Computed values

HSE06 hybrid DFT run on Sn_Ge at the Al(001)/Ge(001) interface, 1.55 x 10^14 cm^-2 (remark: an idealized interface; the same calculation in r2SCAN failed its lab check) finished: interfacial segregation energy (Ge bulk reference) = -0.18 eV, n-SBH shift relative to the undoped interface = -0.01 eV
r2SCAN meta-GGA run on interstitial Br at the Ge/Si₀.₂₅Ge₀.₇₅(001) interface, 0.79 x 10^14 cm^-2 (remark: the alloy is an ordered stand-in) finished: segregation energy from bulk Si₀.₂₅Ge₀.₇₅ = 0.01 eV, interfacial segregation energy (Ge bulk reference) = -0.04 eV
HSE06 hybrid DFT run on C in place of Si at the interface of NiSi(001) on Si(001), 1.12×10¹⁴ per cm² (remark: another sort of site lies lower; the contact is strongly strained; an idealized interface; the same calculation in r2SCAN failed its lab check) finished: interfacial segregation energy (Si bulk reference) = -1.02 eV, segregation energy from bulk NiSi = -3.53 eV, ΔE for impurity transfer (bulk Si → bulk NiSi) = 2.51 eV
r2SCAN meta-GGA run on (110)-oriented MoSi₂ contact on (001)-oriented silicon, with bismuth substituted for silicon at the interface, 1.12 x 10^14 cm^-2 (remark: a nearly equal site gives another shift; the reference site may not be converged; an idealized interface; this method failed its lab check) finished: interfacial segregation energy (Si bulk reference) = -1.00 eV, segregation energy from bulk MoSi₂ = -3.33 eV, ΔE for impurity transfer (bulk Si → bulk MoSi₂) = 2.33 eV
HSE06 hybrid DFT run on (0001)-oriented Y₃Ge₅ contact on (111)-oriented germanium, with boron substituted for germanium at the interface, 1.2 x 10^14 cm^-2 (remark: the reference site may not be converged; an idealized interface; the same calculation in r2SCAN failed its lab check) finished: interfacial segregation energy (Ge bulk reference) = -0.46 eV
r2SCAN meta-GGA run on substitutional Bi on Ge or Si sites at the Si/Si₀.₇₅Ge₀.₂₅(001) heterointerface, 1.66 x 10^14 cm^-2 (remark: the alloy is an ordered stand-in) finished: segregation energy from bulk Si₀.₇₅Ge₀.₂₅ = -0.01 eV, interfacial segregation energy (Si bulk reference) = -0.03 eV, dopant energy in bulk Si relative to bulk Si₀.₇₅Ge₀.₂₅ = 0.02 eV
r2SCAN meta-GGA run on NiSi(010) film on Si(001) substrate, Nb on the Ni site at the interface, 0.84 x 10^14 cm^-2 (remark: an idealized interface; this method failed its lab check) finished: segregation energy from bulk NiSi = -0.88 eV, n-SBH shift relative to the undoped interface = -0.01 eV
r2SCAN meta-GGA run on Sn-for-Si substitution at the C49-TiSi₂(010)//Si(001) interface, 1.69 x 10^14 cm^-2 (remark: the contact is strongly strained; an idealized interface; this method failed its lab check) finished: interfacial segregation energy (Si bulk reference) = -0.35 eV, dopant energy at the interface minus that in bulk C49-TiSi₂ = -1.55 eV, transfer energy of the impurity from bulk Si to bulk C49-TiSi₂ = 1.20 eV
r2SCAN meta-GGA run on Zn in place of Al or Ga at the interface of AlN on GaN(0001), 2.85×10¹⁴ per cm² finished: segregation energy from bulk GaN = -0.05 eV, segregation energy from bulk AlN = -0.26 eV, partition energy in AlN relative to GaN = 0.21 eV
r2SCAN meta-GGA run on Pb in place of Ge or Si at the interface of Ge on Si(110), 1.59×10¹⁴ per cm² finished: interfacial segregation energy (Si bulk reference) = 0.00 eV, interfacial segregation energy (Ge bulk reference) = -0.01 eV, partitioning energy (bulk Ge minus bulk Si) = 0.01 eV, band alignment shift δ(E_Ge − E_Si) = -0.01 eV
r2SCAN meta-GGA run on interstitial F at the TiC(111)/4H-SiC(000-1) interface, 3.05 x 10^14 cm^-2 (remark: the reference site may not be converged; a lone dopant may differ; an idealized interface; this method failed its lab check on Si and Ge) finished: E_interface − E_bulk(4H-SiC) of the dopant = -1.76 eV, segregation energy from bulk TiC = -0.14 eV, impurity energy difference between bulk TiC and bulk 4H-SiC, E(TiC) − E(4H-SiC) = -1.62 eV
r2SCAN meta-GGA run on Ni in place of Ti at the interface of TiC(111) on 4H-SiC(0001), 3.05×10¹⁴ per cm² (remark: a lone dopant may differ; an idealized interface; this method failed its lab check on Si and Ge) finished: segregation energy from bulk TiC = -2.11 eV, n-SBH shift relative to the undoped interface = -0.18 eV